Relaxed structures from a DFT study of Co at the coherent interface of Ir(111) with Ru(0001)

They can include metastable forms and reference structures, such as a clean host or a free molecule. Learned potentials proposed many of the starting structures, and made any amorphous part.

A periodic cell (CoIr71Ru48, net moment 2.3 μB), relaxed in r2SCAN with the first 24 atoms held:
120
Lattice="8.1561 4.7089 0 -8.1561 4.7089 0 0 0 21.8295" pbc="T T T"
Ru -1.365 2.355 18.34
Ru 1.353 2.355 18.34
Ru 4.072 2.355 18.34
Ru -5.443 4.709 18.34
Ru -2.725 4.709 18.34
Ru -0.006 4.709 18.34
Ru 2.713 4.709 18.34
Ru 5.431 4.709 18.34
Ru 8.15 4.709 18.34
Ru -1.365 7.064 18.34
Ru 1.353 7.064 18.34
Ru 4.072 7.064 18.34
Ir -0.006 1.57 20.512
Ir 2.712 1.57 20.512
Ir -4.084 3.924 20.512
Ir -1.365 3.924 20.512
Ir 1.353 3.924 20.512
Ir 4.072 3.924 20.512
Ir 6.791 3.924 20.512
Ir -2.725 6.279 20.512
Ir -0.006 6.279 20.512
Ir 2.713 6.279 20.512
Ir 5.431 6.279 20.512
Ir 1.353 8.633 20.512
Ir 1.356 0.784 0.939
Ir -2.724 3.14 0.937
Ir -0.006 3.139 0.932
Ir 2.713 3.14 0.933
Ir 5.432 3.142 0.939
Ir -4.083 5.495 0.932
Ir -1.365 5.494 0.932
Ir 1.352 5.493 0.939
Ir 4.072 5.494 0.932
Ir 6.792 5.495 0.932
Ir -0.005 7.849 0.933
Ir 2.713 7.848 0.932
Ir -5.443 4.71 3.147
Ir -0.005 4.71 3.147
Ir 5.433 4.709 3.147
Ir -4.081 2.356 3.151
Ir -1.366 2.356 3.151
Ir 1.353 2.357 3.15
Ir 4.072 2.352 3.15
Ir -2.723 4.708 3.151
Ir 2.717 4.711 3.15
Ir 8.148 4.71 3.15
Ir -1.363 7.061 3.15
Ir 1.357 7.067 3.15
Ir -2.725 1.581 5.378
Ir -0.014 1.573 5.372
Ir 2.711 1.567 5.368
Ir -6.802 3.926 5.368
Ir -4.075 3.918 5.378
Ir -1.376 3.918 5.379
Ir 1.351 3.926 5.368
Ir 4.074 3.924 5.368
Ir 6.787 3.924 5.368
Ir -2.726 6.27 5.372
Ir -0.006 6.275 5.368
Ir 2.719 6.282 5.372
Ir -1.376 0.804 7.577
Ir 1.353 0.785 7.578
Ir -5.424 3.139 7.577
Co -2.725 3.139 7.577
Ir -0.026 3.138 7.577
Ir 2.713 3.138 7.579
Ir 5.431 3.139 7.578
Ir -4.073 5.475 7.577
Ir -1.376 5.477 7.577
Ir 1.353 5.494 7.578
Ir 4.082 5.511 7.577
Ir -0.007 7.849 7.579
Ir -0.004 0.003 9.823
Ir -4.078 2.358 9.813
Ir -1.369 2.358 9.814
Ir 1.353 2.353 9.823
Ir 4.076 2.355 9.823
Ir -5.435 4.706 9.819
Ir -2.724 4.704 9.814
Ir -0.012 4.706 9.819
Ir 2.713 4.712 9.822
Ir 5.433 4.718 9.819
Ir -1.367 7.064 9.823
Ir 1.356 7.062 9.822
Ru -0.014 1.572 11.993
Ru 2.71 1.567 11.995
Ru -4.086 3.922 11.997
Ru -1.369 3.922 11.997
Ru 1.35 3.923 11.995
Ru 4.07 3.924 11.995
Ru 6.787 3.924 11.995
Ru -2.727 6.271 11.993
Ru -0.009 6.276 11.995
Ru 2.716 6.281 11.993
Ru 5.428 6.278 11.997
Ru 1.352 8.632 11.995
Ru -1.368 2.354 14.107
Ru 1.352 2.353 14.103
Ru 4.071 2.354 14.103
Ru -5.444 4.708 14.105
Ru -2.727 4.707 14.107
Ru -0.008 4.708 14.104
Ru 2.71 4.708 14.103
Ru 5.43 4.709 14.105
Ru 8.149 4.709 14.103
Ru -1.367 7.063 14.103
Ru 1.352 7.062 14.103
Ru 4.071 7.063 14.107
Ru -0.007 1.569 16.228
Ru 2.711 1.569 16.228
Ru -4.086 3.924 16.228
Ru -1.366 3.924 16.228
Ru 1.352 3.924 16.228
Ru 4.071 3.923 16.227
Ru 6.789 3.923 16.228
Ru -2.726 6.278 16.228
Ru -0.007 6.278 16.228
Ru 2.711 6.278 16.228
Ru 5.43 6.277 16.228
Ru 1.351 8.633 16.227

A periodic cell (CoIr71Ru48, net moment 2 μB), relaxed in r2SCAN with the first 24 atoms held:
120
Lattice="8.1561 4.7089 0 -8.1561 4.7089 0 0 0 21.8295" pbc="T T T"
Ru -1.365 2.355 18.34
Ru 1.353 2.355 18.34
Ru 4.072 2.355 18.34
Ru -5.443 4.709 18.34
Ru -2.725 4.709 18.34
Ru -0.006 4.709 18.34
Ru 2.713 4.709 18.34
Ru 5.431 4.709 18.34
Ru 8.15 4.709 18.34
Ru -1.365 7.064 18.34
Ru 1.353 7.064 18.34
Ru 4.072 7.064 18.34
Ir -0.006 1.57 20.512
Ir 2.712 1.57 20.512
Ir -4.084 3.924 20.512
Ir -1.365 3.924 20.512
Ir 1.353 3.924 20.512
Ir 4.072 3.924 20.512
Ir 6.791 3.924 20.512
Ir -2.725 6.279 20.512
Ir -0.006 6.279 20.512
Ir 2.713 6.279 20.512
Ir 5.431 6.279 20.512
Ir 1.353 8.633 20.512
Ir 1.355 0.785 0.935
Ir -2.724 3.14 0.934
Ir -0.005 3.14 0.934
Ir 2.714 3.14 0.935
Ir 5.432 3.14 0.935
Ir -4.083 5.494 0.935
Ir -1.365 5.495 0.935
Ir 1.354 5.495 0.935
Ir 4.072 5.494 0.935
Ir 6.791 5.495 0.934
Ir -0.005 7.849 0.935
Ir 2.713 7.849 0.935
Ir 1.355 2.355 3.15
Ir 4.074 2.355 3.15
Ir -2.723 4.71 3.15
Ir -0.005 4.71 3.15
Ir 5.433 4.71 3.149
Ir 8.152 4.71 3.15
Ir 1.355 7.064 3.15
Ir 4.074 7.064 3.149
Ir -1.364 2.355 3.152
Ir -5.44 4.708 3.155
Ir 2.712 4.708 3.155
Ir -1.364 7.067 3.155
Ir -0.008 1.571 5.37
Ir 2.711 1.571 5.37
Ir -4.083 3.923 5.37
Ir -1.365 3.922 5.37
Ir 1.351 3.923 5.369
Ir 4.074 3.925 5.37
Ir 6.79 3.925 5.37
Ir -2.726 6.276 5.37
Ir -0.006 6.276 5.37
Ir 2.714 6.28 5.37
Ir 5.433 6.279 5.37
Ir 1.351 8.633 5.37
Ir -1.365 0.795 7.598
Ir 1.348 0.788 7.587
Ir -5.442 3.142 7.583
Ir -2.716 3.135 7.598
Ir -0.015 3.134 7.598
Ir 2.711 3.142 7.584
Ir 5.434 3.14 7.583
Ir -4.086 5.491 7.584
Ir -1.365 5.487 7.587
Ir 1.354 5.491 7.584
Ir 4.077 5.497 7.587
Ir -0.009 7.848 7.584
Ir -0.014 0.017 9.829
Ir -4.064 2.353 9.829
Co -1.365 2.355 9.809
Ir 1.335 2.354 9.829
Ir 4.073 2.354 9.829
Ir -5.443 4.71 9.832
Ir -2.714 4.694 9.829
Ir -0.016 4.694 9.829
Ir 2.713 4.709 9.831
Ir 5.44 4.727 9.829
Ir -1.365 7.063 9.832
Ir 1.353 7.065 9.829
Ru -2.71 1.578 11.991
Ru -0.026 1.578 11.99
Ru 2.71 1.568 11.998
Ru -4.08 3.919 11.991
Ru -1.368 3.903 11.99
Ru 1.344 3.919 11.991
Ru 4.069 3.923 11.997
Ru 6.788 3.93 11.991
Ru -2.727 6.278 11.998
Ru -0.009 6.278 11.998
Ru 2.71 6.277 11.997
Ru 1.351 8.632 11.998
Ru -1.367 2.354 14.099
Ru 1.35 2.353 14.104
Ru 4.07 2.354 14.107
Ru -5.444 4.708 14.105
Ru -2.725 4.707 14.105
Ru -0.009 4.707 14.104
Ru 2.709 4.707 14.104
Ru 5.43 4.711 14.104
Ru 8.148 4.71 14.105
Ru -1.367 7.064 14.105
Ru 1.352 7.063 14.107
Ru 4.073 7.061 14.104
Ru -0.008 1.57 16.229
Ru 2.712 1.569 16.229
Ru -4.085 3.923 16.224
Ru -1.367 3.922 16.229
Ru 1.352 3.923 16.224
Ru 4.07 3.924 16.229
Ru 6.789 3.924 16.224
Ru -2.726 6.279 16.229
Ru -0.007 6.279 16.229
Ru 2.711 6.277 16.229
Ru 5.431 6.278 16.229
Ru 1.353 8.632 16.229

A slab (CoIr71Ru48, net moment 3.1 μB), relaxed in r2SCAN with the first 24 atoms held:
120
Lattice="8.1561 4.7089 0 -8.1561 4.7089 0 0 0 32.53" pbc="T T F"
Ru -1.365 2.354 12.793
Ru 1.354 2.354 12.793
Ru 4.073 2.354 12.793
Ru -5.443 4.709 12.793
Ru -2.724 4.709 12.793
Ru -0.005 4.709 12.793
Ru 2.713 4.709 12.793
Ru 5.432 4.709 12.793
Ru 8.151 4.709 12.793
Ru -1.365 7.063 12.793
Ru 1.354 7.063 12.793
Ru 4.073 7.063 12.793
Ir -0.005 1.57 14.965
Ir 2.713 1.569 14.965
Ir -4.083 3.924 14.965
Ir -1.365 3.924 14.965
Ir 1.354 3.924 14.965
Ir 4.073 3.924 14.965
Ir 6.791 3.924 14.965
Ir -2.724 6.278 14.965
Ir -0.005 6.278 14.965
Ir 2.713 6.278 14.965
Ir 5.432 6.278 14.965
Ir 1.354 8.633 14.965
Ru -0.007 1.569 6.504
Ru 2.712 1.569 6.504
Ru -4.084 3.923 6.504
Ru -1.366 3.923 6.504
Ru 1.353 3.923 6.504
Ru 4.072 3.923 6.504
Ru 6.79 3.923 6.504
Ru -2.725 6.278 6.504
Ru -0.006 6.278 6.504
Ru 2.712 6.278 6.504
Ru 5.431 6.278 6.504
Ru 1.353 8.633 6.504
Ru -1.365 2.354 8.545
Ru 1.353 2.354 8.545
Ru 4.072 2.354 8.545
Ru -5.443 4.709 8.545
Ru -2.725 4.708 8.545
Ru -0.006 4.708 8.545
Ru 2.713 4.708 8.545
Ru 5.431 4.708 8.545
Ru 8.15 4.708 8.545
Ru -1.365 7.063 8.545
Ru 1.353 7.063 8.545
Ru 4.072 7.063 8.545
Ru -0.008 1.568 10.676
Ru 2.711 1.568 10.675
Ru -4.086 3.922 10.676
Ru -1.367 3.922 10.676
Ru 1.352 3.922 10.675
Ru 4.07 3.922 10.675
Ru 6.789 3.922 10.675
Ru -2.727 6.277 10.676
Ru -0.008 6.277 10.675
Ru 2.711 6.277 10.676
Ru 5.429 6.277 10.676
Ru 1.351 8.632 10.675
Ir -1.362 0.786 17.21
Ir 1.359 0.784 17.22
Ir -2.723 3.14 17.216
Ir -0.003 3.139 17.211
Ir 2.715 3.14 17.213
Ir 5.434 3.143 17.22
Ir -4.081 5.495 17.21
Ir -1.363 5.495 17.211
Ir 1.353 5.493 17.22
Ir 4.074 5.495 17.21
Ir -0.004 7.849 17.213
Ir 2.715 7.848 17.21
Ir -0.004 0.003 19.43
Ir -4.078 2.358 19.431
Ir -1.364 2.357 19.431
Ir 1.355 2.358 19.43
Ir 4.076 2.354 19.43
Ir -5.44 4.711 19.427
Ir -2.721 4.708 19.431
Ir -0.002 4.711 19.428
Ir 2.719 4.712 19.431
Ir 5.435 4.71 19.427
Ir -1.361 7.063 19.431
Ir 1.359 7.067 19.43
Ir -2.721 1.577 21.66
Ir -0.012 1.576 21.66
Ir 2.716 1.57 21.657
Ir -6.799 3.927 21.657
Ir -4.075 3.923 21.66
Ir -1.368 3.922 21.661
Ir 1.357 3.927 21.658
Ir 4.077 3.925 21.657
Ir 6.793 3.926 21.657
Ir -2.721 6.269 21.66
Ir -0.002 6.279 21.658
Ir 2.725 6.285 21.66
Ir -1.375 0.808 23.861
Ir 1.355 0.788 23.858
Ir -5.414 3.143 23.86
Co -2.72 3.141 23.864
Ir -0.027 3.142 23.86
Ir 2.718 3.139 23.855
Ir 5.436 3.138 23.858
Ir -4.068 5.473 23.861
Ir -1.373 5.473 23.86
Ir 1.361 5.497 23.859
Ir 4.09 5.516 23.859
Ir -0.003 7.852 23.855
Ir -0.001 0.002 26.021
Ir -4.055 2.371 26.002
Ir -1.384 2.371 26.003
Ir 1.358 2.357 26.021
Ir 4.077 2.357 26.021
Ir -5.435 4.708 26.017
Ir -2.72 4.684 26.003
Ir -0.005 4.709 26.018
Ir 2.717 4.71 26.02
Ir 5.435 4.716 26.017
Ir -1.36 7.065 26.021
Ir 1.357 7.066 26.02

A slab (CoIr71Ru48, net moment 2 μB), relaxed in r2SCAN with the first 24 atoms held:
120
Lattice="8.1561 4.7089 0 -8.1561 4.7089 0 0 0 32.53" pbc="T T F"
Ru -1.365 2.354 12.793
Ru 1.354 2.354 12.793
Ru 4.073 2.354 12.793
Ru -5.443 4.709 12.793
Ru -2.724 4.709 12.793
Ru -0.005 4.709 12.793
Ru 2.713 4.709 12.793
Ru 5.432 4.709 12.793
Ru 8.151 4.709 12.793
Ru -1.365 7.063 12.793
Ru 1.354 7.063 12.793
Ru 4.073 7.063 12.793
Ir -0.005 1.57 14.965
Ir 2.713 1.569 14.965
Ir -4.083 3.924 14.965
Ir -1.365 3.924 14.965
Ir 1.354 3.924 14.965
Ir 4.073 3.924 14.965
Ir 6.791 3.924 14.965
Ir -2.724 6.278 14.965
Ir -0.005 6.278 14.965
Ir 2.713 6.278 14.965
Ir 5.432 6.278 14.965
Ir 1.354 8.633 14.965
Ru -0.007 1.569 6.504
Ru 2.712 1.569 6.504
Ru -4.085 3.923 6.504
Ru -1.366 3.923 6.504
Ru 1.353 3.923 6.504
Ru 4.072 3.923 6.504
Ru 6.79 3.923 6.504
Ru -2.725 6.278 6.504
Ru -0.006 6.278 6.504
Ru 2.712 6.278 6.504
Ru 5.431 6.278 6.504
Ru 1.353 8.632 6.504
Ru -1.365 2.354 8.545
Ru 1.353 2.354 8.545
Ru 4.072 2.354 8.545
Ru -5.443 4.708 8.545
Ru -2.725 4.708 8.545
Ru -0.006 4.708 8.545
Ru 2.713 4.708 8.545
Ru 5.432 4.708 8.545
Ru 8.15 4.709 8.545
Ru -1.365 7.063 8.545
Ru 1.353 7.063 8.545
Ru 4.072 7.063 8.545
Ru -0.008 1.568 10.676
Ru 2.711 1.568 10.676
Ru -4.086 3.922 10.676
Ru -1.367 3.923 10.676
Ru 1.351 3.922 10.675
Ru 4.07 3.923 10.676
Ru 6.789 3.922 10.676
Ru -2.727 6.277 10.675
Ru -0.008 6.277 10.676
Ru 2.711 6.277 10.675
Ru 5.429 6.277 10.676
Ru 1.351 8.632 10.676
Ir 1.357 0.784 17.215
Ir -2.722 3.139 17.212
Ir -0.004 3.139 17.213
Ir 2.715 3.14 17.214
Ir 5.434 3.139 17.213
Ir -4.082 5.494 17.213
Ir -1.363 5.495 17.215
Ir 1.356 5.494 17.214
Ir 4.073 5.493 17.216
Ir 6.793 5.495 17.212
Ir -0.004 7.848 17.213
Ir 2.715 7.849 17.213
Ir -0.002 0.002 19.429
Ir -4.079 2.355 19.429
Ir -1.361 2.355 19.434
Ir 1.357 2.355 19.428
Ir 4.076 2.355 19.428
Ir -5.437 4.708 19.435
Ir -2.72 4.709 19.429
Ir -0.003 4.709 19.428
Ir 2.715 4.708 19.435
Ir 5.435 4.71 19.429
Ir -1.362 7.066 19.435
Ir 1.357 7.064 19.428
Ir -4.085 3.927 21.648
Ir 1.361 3.927 21.648
Ir -1.362 8.628 21.648
Ir -2.72 1.57 21.659
Ir -0.002 1.57 21.659
Ir 2.716 1.573 21.659
Ir -1.362 3.924 21.659
Ir 4.08 3.924 21.66
Ir -2.723 6.276 21.659
Ir 0 6.276 21.659
Ir 2.718 6.283 21.66
Ir 1.354 8.633 21.659
Ir -1.361 0.801 23.875
Ir 1.352 0.789 23.869
Ir -5.436 3.145 23.862
Ir -2.707 3.132 23.875
Ir -0.014 3.132 23.873
Ir 2.713 3.144 23.862
Ir -4.083 5.489 23.862
Ir -1.361 5.487 23.869
Ir 1.36 5.489 23.862
Ir 4.083 5.498 23.869
Ir -2.714 7.849 23.862
Ir -0.007 7.848 23.862
Ir 0 0.005 26.026
Ir -4.072 2.352 26.026
Co -1.36 2.356 26.019
Ir 1.35 2.352 26.026
Ir 4.077 2.356 26.035
Ir -5.436 4.708 26.035
Ir -2.715 4.708 26.026
Ir -0.008 4.703 26.026
Ir 2.714 4.708 26.035
Ir 5.437 4.717 26.026
Ir -1.361 7.067 26.035
Ir 1.359 7.063 26.035

A slab (CoIr72Ru48, net moment 2.4 μB), relaxed in r2SCAN with the first 24 atoms held:
121
Lattice="8.1561 4.7089 0 -8.1561 4.7089 0 0 0 32.53" pbc="T T F"
Ru -1.365 2.354 12.793
Ru 1.354 2.354 12.793
Ru 4.073 2.354 12.793
Ru -5.443 4.709 12.793
Ru -2.724 4.709 12.793
Ru -0.005 4.709 12.793
Ru 2.713 4.709 12.793
Ru 5.432 4.709 12.793
Ru 8.151 4.709 12.793
Ru -1.365 7.063 12.793
Ru 1.354 7.063 12.793
Ru 4.073 7.063 12.793
Ir -0.005 1.57 14.965
Ir 2.713 1.569 14.965
Ir -4.083 3.924 14.965
Ir -1.365 3.924 14.965
Ir 1.354 3.924 14.965
Ir 4.073 3.924 14.965
Ir 6.791 3.924 14.965
Ir -2.724 6.278 14.965
Ir -0.005 6.278 14.965
Ir 2.713 6.278 14.965
Ir 5.432 6.278 14.965
Ir 1.354 8.633 14.965
Co 8.143 4.704 4.717
Ru 2.711 1.568 6.502
Ru -0.004 1.668 6.472
Ru -4.101 3.909 6.503
Ru -1.349 3.918 6.503
Ru 1.332 3.916 6.503
Ru 4.085 3.91 6.504
Ru 6.7 3.871 6.472
Ru -2.73 6.296 6.504
Ru -0.006 6.281 6.5
Ru 2.716 6.294 6.503
Ru 5.435 6.276 6.5
Ru 1.44 8.584 6.472
Ru 4.071 2.353 8.544
Ru -0.007 4.711 8.543
Ru 8.149 4.708 8.523
Ru 4.074 7.061 8.543
Ru -1.371 2.359 8.551
Ru 1.359 2.359 8.553
Ru -5.436 4.711 8.553
Ru -2.725 4.708 8.551
Ru 2.712 4.708 8.551
Ru 5.423 4.711 8.552
Ru -1.367 7.054 8.552
Ru 1.355 7.055 8.551
Ru -0.008 1.567 10.664
Ru 2.71 1.567 10.681
Ru -4.086 3.921 10.676
Ru -1.366 3.923 10.676
Ru 1.35 3.923 10.676
Ru 4.07 3.921 10.677
Ru 6.789 3.923 10.664
Ru -2.727 6.277 10.676
Ru -0.007 6.279 10.681
Ru 2.712 6.277 10.676
Ru 5.431 6.276 10.681
Ru 1.35 8.631 10.664
Ir 1.356 0.785 17.215
Ir -2.722 3.139 17.215
Ir -0.003 3.14 17.215
Ir 2.715 3.14 17.215
Ir 5.434 3.139 17.215
Ir -4.082 5.494 17.215
Ir -1.363 5.494 17.215
Ir 1.356 5.494 17.215
Ir 4.075 5.494 17.215
Ir 6.793 5.494 17.215
Ir -0.003 7.848 17.215
Ir 2.716 7.848 17.215
Ir -0.002 0.001 19.431
Ir -4.08 2.355 19.431
Ir -1.362 2.355 19.431
Ir 1.358 2.355 19.431
Ir 4.076 2.355 19.431
Ir -5.439 4.71 19.431
Ir -2.721 4.71 19.431
Ir -0.002 4.71 19.431
Ir 2.717 4.71 19.431
Ir 5.435 4.71 19.431
Ir -1.361 7.064 19.431
Ir 1.357 7.064 19.431
Ir -0.002 1.57 21.658
Ir 2.716 1.57 21.658
Ir -4.08 3.924 21.658
Ir -1.362 3.924 21.658
Ir 1.357 3.924 21.658
Ir 4.076 3.924 21.658
Ir 6.794 3.924 21.658
Ir -2.721 6.279 21.658
Ir -0.002 6.279 21.658
Ir 2.716 6.279 21.658
Ir 5.435 6.279 21.658
Ir 1.357 8.633 21.658
Ir -1.361 0.785 23.866
Ir 1.357 0.785 23.866
Ir -5.439 3.14 23.866
Ir -2.721 3.14 23.866
Ir -0.002 3.14 23.866
Ir 2.717 3.14 23.866
Ir 5.436 3.14 23.866
Ir -4.08 5.494 23.866
Ir -1.361 5.494 23.866
Ir 1.357 5.494 23.866
Ir 4.076 5.494 23.866
Ir -0.002 7.849 23.866
Ir -0.002 0 26.036
Ir -4.08 2.355 26.037
Ir -1.361 2.355 26.037
Ir 1.358 2.355 26.037
Ir 4.076 2.355 26.037
Ir -5.439 4.709 26.037
Ir -2.72 4.709 26.037
Ir -0.002 4.709 26.037
Ir 2.717 4.709 26.037
Ir 5.436 4.709 26.037
Ir -1.361 7.064 26.037
Ir 1.358 7.064 26.037
